Simulation summary

Calculations on polar orthorhombic (Pca21) ZrO2 with Ga on 12.5% of the cation sites and compensating vacancies on 3.12% of the O sites (clamped to the polar phase's (001) plane at -2% biaxial strain, in its own lowest orientation, one quasi-random Zr28Ga4O62 cell) with LDA (remark: not checked against measurements) yield an E − E(monoclinic film) of -0.8 meV per formula unit.
With GGA-PBEsol, we obtain for calcium-doped ZrO2, antipolar orthorhombic phase (Pbca), 6.25% of cation sites doped, 3.12% of oxygen sites vacant as compensation (-2% biaxial strain relative to the polar phase's (001) plane, lowest-energy orientation for this phase, one Zr30Ca2O62 SQS cell) (remark: not checked against measurements; the monoclinic phase is strongly distorted) an E − E(monoclinic film) of -29.1 meV per formula unit.